Simulation summary

[harmonic transition-state theory on RPBE//rev-vdW-DF2] reaction Rh(C2H4)2(Cp)* → Rh(cyclo[CCHCHCHCH])(C2H4)2* + H* on Rh(111) precovered with 7.6 CO per nm², 1.57 nm² cell (remark: any barrier to entering the layer is left out; may be too fast, as any rise to the separated fragments isn't counted): log10 of the reactive sticking probability at 300 °C, assuming no blocking by the layer = -15.0
[RPBE + transition-state theory with a kT/h prefactor] onefold-coordinated O atom bonded to a single Al near the interface of amorphous Al2O3 on monolayer WSe2, 1.1 Å into the amorphous Al2O3 from interface 2, total charge 0, reaction: O-H + H′2 → O-H′ + HH′ (remark: one path at one site in one model; not checked against measurements): decadic logarithm of the forward rate constant in 1/s, corrected for zero-point energy, at 125 °C = -11.0, decadic logarithm of the forward rate constant in 1/s, corrected for zero-point energy, at 400 °C = -1.0, zero-point-corrected log10 of the reverse reaction rate in s⁻¹ at 125 °C = -10.9, zero-point-corrected log10 of the reverse reaction rate in s⁻¹ at 400 °C = -0.9